At the DFT (PBE) level, the (10-10) surface of TiNb2CN2 [P-3m1] (8.1 Å film) shows an average nearest-neighbor distance of 2.043 Å, a height difference between the highest and lowest nuclei in the film of 6.698 Å and a minimum interatomic distance of 1.911 Å. At the DFT (PBEsol) level, ZrTiSiGe (100) [P2<sub>1</sub>/m] (film 9.7 angstroms in thickness) shows an average nearest-neighbor distance of 2.563 Å, a height difference between the highest and lowest nuclei in the film of 8.873 Å and a minimum interatomic distance of 2.491 Å. According to DFT (PBE), HgMgSeTe (11-20) [R3m] (film 9.0 angstroms in thickness) has an average nearest-neighbor distance of 2.656 Å, a height difference between the highest and lowest nuclei in the film of 7.719 Å and a minimum interatomic distance of 2.550 Å. According to DFT (PBEsol), the (100) surface of NiPdSi2 [Pmn21] (5.1 Å film) has an average nearest-neighbor distance of 2.278 Å, a height difference between the highest and lowest nuclei in the film of 3.413 Å and a minimum interatomic distance of 2.225 Å. According to DFT (PBEsol), WSiC<sub>2</sub> (11-20) [P6<sub>3</sub>mc] (film 7.7 angstroms in thickness) has an average nearest-neighbor distance of 1.895 Å, a height difference between the highest and lowest nuclei in the film of 6.386 Å and a minimum interatomic distance of 1.810 Å. According to DFT (PBEsol), SrZn<sub>2</sub>Sb<sub>2</sub> (10-11) [P-3m1] (film 10.4 angstroms in thickness) has an average nearest-neighbor distance of 2.763 Å, a height difference between the highest and lowest nuclei in the film of 10.22 Å and a minimum interatomic distance of 2.572 Å. At the DFT (PBEsol) level, ordered Hf<sub>0.5</sub>Ti<sub>0.5</sub>O<sub>2</sub> (001) [P2<sub>1</sub>] (film 10.1 angstroms in thickness) shows an average nearest-neighbor distance of 1.961 Å, a height difference between the highest and lowest nuclei in the film of 9.309 Å and a minimum interatomic distance of 1.884 Å. According to DFT (PBEsol), GaAlO<sub>3</sub> (10-11) [R-3] (film 16.1 angstroms in thickness) has an average nearest-neighbor distance of 1.849 Å, a height difference between the highest and lowest nuclei in the film of 15.90 Å and a minimum interatomic distance of 1.752 Å. At the DFT (PBE) level, ordered Ge<sub>0.5</sub>Si<sub>0.5</sub>O<sub>2</sub> (001) [P2/c] (film 9.3 angstroms in thickness) shows an average nearest-neighbor distance of 1.736 Å, a height difference between the highest and lowest nuclei in the film of 9.001 Å and a minimum interatomic distance of 1.642 Å. At the DFT (PBEsol) level, HfTa<sub>3</sub> (010) [Cmmm] (film 7.1 angstroms in thickness) shows an average nearest-neighbor distance of 2.821 Å, a height difference between the highest and lowest nuclei in the film of 4.987 Å and a minimum interatomic distance of 2.754 Å. At the DFT (PBEsol) level, the (110) surface of double perovskite Cs2AgInF6 [Fm-3m] (12.7 Å film) shows an average nearest-neighbor distance of 2.304 Å, a height difference between the highest and lowest nuclei in the film of 12.12 Å and a minimum interatomic distance of 2.019 Å. At the DFT (PBEsol) level, ordered Sn<sub>0.2</sub>Ge<sub>0.8</sub>Te (010) [Cm] (film 4.2 angstroms in thickness) shows an average nearest-neighbor distance of 2.778 Å, a height difference between the highest and lowest nuclei in the film of 2.357 Å and a minimum interatomic distance of 2.755 Å. At the DFT (PBE) level, ordered Mg<sub>0.5</sub>Zn<sub>0.5</sub>Te (100) [Pmn2<sub>1</sub>] (film 6.7 angstroms in thickness) shows an average nearest-neighbor distance of 2.661 Å, a height difference between the highest and lowest nuclei in the film of 4.919 Å and a minimum interatomic distance of 2.587 Å. According to DFT (PBEsol), Al<sub>4</sub>GeO<sub>8</sub> (001) [C2/m] (film 15.1 angstroms in thickness) has an average nearest-neighbor distance of 1.797 Å, a height difference between the highest and lowest nuclei in the film of 14.40 Å and a minimum interatomic distance of 1.725 Å. At the DFT (PBEsol) level, chalcopyrite zinc silicon diarsenide (110) [I-42d] (film 7.9 angstroms in thickness) shows an average nearest-neighbor distance of 2.356 Å, a height difference between the highest and lowest nuclei in the film of 6.757 Å and a minimum interatomic distance of 2.272 Å. At the DFT (PBEsol) level, AgAuPdSn (100) [Pmn2<sub>1</sub>] (film 9.4 angstroms in thickness) shows an average nearest-neighbor distance of 2.809 Å, a height difference between the highest and lowest nuclei in the film of 7.247 Å and a minimum interatomic distance of 2.744 Å. According to DFT (PBEsol), a (0001)-oriented surface of SnO<sub>2</sub> (tin(IV) oxide) [P3<sub>2</sub>21] (film 10.4 angstroms in thickness) has an average nearest-neighbor distance of 1.945 Å, a height difference between the highest and lowest nuclei in the film of 8.198 Å and a minimum interatomic distance of 1.922 Å. At the DFT (PBE) level, a (110) thin film of LiAg<sub>2</sub>Ge (thickness ~9 Å, Mg replacing the outermost Ag atoms) shows an average nearest-neighbor distance of 2.726 Å, a vertical distance between the top and bottom atoms of 7.244 Å and a distance from a substituent to the closest unsubstituted atom of the slab of 2.754 Å. At the PBE+D3(BJ) level, a nanosheet of ordered HfTe<sub>0.5</sub>Se<sub>1.5</sub> [P-3m1] (thickness 1 layer) shows an average nearest-neighbor distance of 2.709 Å, a vertical distance between the top and bottom atoms of 3.762 Å and a lattice constant a of 7.539 Å. At the DFT (PBEsol) level, the (0001) surface of Mo3Sn [P63/mmc] (4.7 Å film) shows an average nearest-neighbor distance of 2.665 Å, a height difference between the highest and lowest nuclei in the film of 3.052 Å and a minimum interatomic distance of 2.589 Å. According to DFT (PBE), Mg<sub>2</sub>Cd<sub>3</sub>SeTe<sub>4</sub> (010) [Cm] (film 9.2 angstroms in thickness) has an average nearest-neighbor distance of 2.716 Å, a height difference between the highest and lowest nuclei in the film of 7.496 Å and a minimum interatomic distance of 2.555 Å. At the r2SCAN+D3(BJ) level, a nanosheet of orthorhombic dibismuth triselenide [Pnma] (2-layer slab) shows an average nearest-neighbor distance of 2.753 Å, a vertical distance between the top and bottom atoms of 11.64 Å and a mean layer spacing of 6.185 Å. At the DFT (PBE) level, hcp lutecium (0001) (film 10.9 angstroms in thickness) shows an average nearest-neighbor distance of 3.369 Å, a height difference between the highest and lowest nuclei in the film of 8.152 Å and a minimum interatomic distance of 3.369 Å. At the PBE+D3(BJ) level, a nanosheet of Hf<sub>2</sub>SnS<sub>6</sub> [C2/m] (thickness 1 layer) shows an average nearest-neighbor distance of 2.523 Å, a vertical distance between the top and bottom atoms of 3.129 Å, a lattice constant a of 3.622 Å and a lattice parameter b of 18.96 Å. At the DFT (PBEsol) level, Te<sub>8</sub>S (100) [C2] (film 11.0 angstroms in thickness) shows an average nearest-neighbor distance of 2.720 Å, a height difference between the highest and lowest nuclei in the film of 9.398 Å and a minimum interatomic distance of 2.417 Å. At the PBE+D3(BJ) level, a nanosheet of ordered W<sub>0.5</sub>Mo<sub>0.5</sub>Te<sub>2</sub> [Pmn2<sub>1</sub>] (3-layer slab) shows an average nearest-neighbor distance of 2.734 Å, a vertical distance between the top and bottom atoms of 17.57 Å and a mean layer spacing of 6.720 Å. According to r2SCAN meta-GGA, ZrTi<sub>2</sub>N<sub>3</sub> (001) [Immm] (film 13.8 angstroms in thickness) has an average nearest-neighbor distance of 2.110 Å, a height difference between the highest and lowest nuclei in the film of 12.30 Å and a minimum interatomic distance of 2.020 Å. According to DFT (PBE), bcc columbium (001) (film 11.6 angstroms in thickness) has an average nearest-neighbor distance of 2.802 Å, a height difference between the highest and lowest nuclei in the film of 9.547 Å and a minimum interatomic distance of 2.751 Å. At the DFT (PBE) level, the (010) surface of orthorhombic CoTe2 [Pnnm] (9.4 Å film) shows an average nearest-neighbor distance of 2.524 Å, a height difference between the highest and lowest nuclei in the film of 8.239 Å and a minimum interatomic distance of 2.467 Å. At the DFT (PBEsol) level, bcc indium metal (111) (film 20.4 angstroms in thickness) (remark: doubtful: the k-mesh, or the interpolation on it, may be too coarse) shows an average nearest-neighbor distance of 3.114 Å, a height difference between the highest and lowest nuclei in the film of 18.23 Å and a minimum interatomic distance of 3.002 Å. According to DFT (PBEsol), rocksalt stannous telluride (001) [Fm-3m] (film 15.7 angstroms in thickness) has an average nearest-neighbor distance of 3.022 Å, a height difference between the highest and lowest nuclei in the film of 12.50 Å and a minimum interatomic distance of 2.965 Å. According to DFT (PBEsol), the (010) surface of PdSeS [Pca21] (17.1 Å film) has an average nearest-neighbor distance of 2.277 Å, a height difference between the highest and lowest nuclei in the film of 15.10 Å and a minimum interatomic distance of 2.221 Å.